amorphous In-Zn oxide (In:Zn = 1:5), O atom (bonded to 1 In and 3 Zn; 3.76 Å from the defect) at interstitial H (charge +1; as a hydroxyl; nearest metals Zn at 2.5 Å, Zn at 2.5 Å, Zn at 2.5 Å, Zn at 2.6 Å and Zn at 2.7 Å) by HSE06 on r2SCAN geometries (remark: such values missed their lab check; a learned potential made the glass) => C_Q(¹⁷O) 2.26 MHz
α-cristobalite SiO2(101) with 4.9 single silanols per nm², Zn atom (in Cl3HfOZn; bonded to O, and to O of the surface) of the adsorbed product of the step Zn-O-H* + HfCl4 → Zn-O-HfCl3* + HCl (earlier: ZnMe2 binds at O-H and loses Me as CH4, then H2O replaces the grafted group's Me with OH, releasing CH4), coverage 0.61 per nm² by r2SCAN+rVV10 (remark: the product may have lower forms) => d_Zn-O 1.82 angstrom, adsorbate–surface Zn–O bond length 1.80 angstrom, height h above the top non-H atom of the adsorbate-free slab 0.4 angstrom